First-principles data

We ran DFT-HSE06 on KTb$_2$CuS$_4$ [Cmcm, orthorhombic] (remark: 4f levels left out) and found that its theoretical minimum direct band gap is 2.04 eV. When Hg2HfCl6 [P-1] is calculated with HSE06+D3, the theoretical minimum direct band gap is 3.19 eV, the mass density is 5.72 g/cm3 and the signed distance to the hull of all other phases (positive above) is 13 meV per atom. We ran DFT-HSE06 on CaCr2Se4 [P2/m] and found that its theoretical minimum direct band gap is 1.67 eV. We ran DFT-HSE06 on NaIrS2 [R3m] and found that its theoretical minimum direct band gap is 2.12 eV.